Computed values

amorphous SiO2 with 4.1 OH per nm², C atom (in C12H33HfN4; bonded to 3 H and C; C-C 1.53 Å; one of 3 alike) of reacted Hf(NEtMe)4 (turned into C12H33HfN4 (with H from the slab, on O)), coverage 0.69 per nm² / r²SCAN ΔSCF on r²SCAN+rVV10 geometries (remark: not checked against measurements; one small patch, and a learned potential made the glass; the surface is metastable, as it has a lower form; other products may be lower) / shift in C 1s binding energy from that of C bonded to 3 H and another C in tetrakis(ethylmethylamino)hafnium vapour: -0.60 eV / initial-state part of the C 1s shift (relative to C bonded to 3 H and C in gaseous Hf(NEtMe)4): -0.05 eV / final-state (screening) part of the C 1s shift (relative to C bonded to 3 H and C in gaseous Hf(NEtMe)4): -0.55 eV
Ru(0001)-(2×2) with 0.25 ML of O in hcp sites, C atom (bonded to 2 H and 2 C; one of 2 alike) of intact adsorbed BuNH2, coverage 0.99 × 10¹⁴ cm⁻² / r²SCAN ΔSCF on r²SCAN+rVV10 geometries (remark: not checked against measurements; the hole is probably overscreened in this small cell) / core-level C 1s binding-energy shift (relative to C bonded to 2 H and 2 C in gaseous BuNH2, 1.52 and 1.52 Å from its heavy neighbours, after adding the adsorbate-free surface's work function): -0.51 eV / final-state (screening) part of the C 1s shift (relative to C bonded to 2 H and 2 C in gaseous BuNH2, 1.52 and 1.52 Å from its heavy neighbours, after adding the adsorbate-free surface's work function): -1.48 eV